Simulation summary

Formula & Space group & Functional & net magnetic moment μ [μB/atom] \\
\hline
nickel manganese chromium oxide NiMnCrO$_{4}$ & C2/c & r²SCAN+U & 0.71 \\